Calculated properties

FeCo₃Si₂ [Cm] (Cm chemical order, 53% hetero-pairs) was studied in hybrid DFT (HSE06) (remark: doubtful: it includes the strain energy of another functional's geometry), where its energy measured from that of the C2/m ordering with an unlike-pair fraction of 47% equals 162.3 meV atom⁻¹.